Calculated properties

crystal & space group & system & functional & remark & defect formation energy [eV] \\
\hline
Al$_{5}$In$_{2}$P$_{4}$As$_{3}$ & R3m & neutral antisite P on the Al sublattice (site 1 of 5), relative to the pure elements, supercell of 42 atoms & r2SCAN+rVV10 & doubtful: it includes the strain energy of another functional's geometry & 3.22 \\
GaSc$_{5}$N$_{6}$ & Pmmm & neutral Sc vacancy (site 2 of 3), relative to the pure elements, supercell of 48 atoms & r2SCAN & - & 10.07 \\
Zn$_{5}$Ag$_{2}$Ni & I4/mmm & neutral Ni vacancy, relative to the pure elements, supercell of 32 atoms & MACE-MPA-0 (machine-learned potential) & doubtful: it relaxed to a cell whose proportions differ from the given one's by over 8% & 0.77 \\
LaAuSTe & Pbcm & neutral Te interstitial, 32-atom cell, from the pure elements & r2SCAN & - & 2.39 \\
La2Ni3Ga2 & P21/m & neutral La vacancy (12-fold site), 28-atom cell, from the pure elements & optPBE-vdW & doubtful: it includes the strain energy of another functional's geometry & 2.45 \\
Ag$_{3}$RbTe$_{2}$ & P$\bar{3}$m1 & neutral Te vacancy, relative to the pure elements, supercell of 36 atoms & r2SCAN+rVV10 & doubtful: it includes the strain energy of another functional's geometry & 2.47 \\
Al$_{2}$BAs$_{3}$ & I$\bar{4}$m2 & neutral B vacancy, relative to the pure elements, supercell of 30 atoms & SevenNet-l3i5 (machine-learned potential) & - & 0.05 \\
Pu2Ir3Rh3B4 & P6/mmm & neutral B vacancy (next to 6 Ir), 24-atom cell, from the pure elements & LDA & doubtful: it includes the strain energy of another functional's geometry & 0.13 \\
Pt$_{5}$RhTa$_{6}$ & Immm & neutral Ta vacancy (next to 7 Pt, 1 Rh and 4 Ta), relative to the pure elements, supercell of 36 atoms & r2SCAN & - & 2.39 \\
Al$_{3}$Ga$_{3}$P$_{4}$As$_{2}$ & Cm & neutral antisite Ga on the As sublattice (site 2 of 2), relative to the pure elements, supercell of 36 atoms & LDA & doubtful: it includes the strain energy of another functional's geometry & 2.59 \\
TaW5 & C2/m & neutral W vacancy (site 3 of 3), 36-atom cell, Ta-rich & r2SCAN+SOC & doubtful: it includes the strain energy of another functional's geometry & 4.07 \\
AlNi$_{4}$La$_{2}$P$_{3}$ & P$\bar{4}$m2 & neutral antisite Al on the P sublattice (4-fold site), relative to the pure elements, supercell of 30 atoms & HSE06 & doubtful: it includes the strain energy of another functional's geometry & 0.66 \\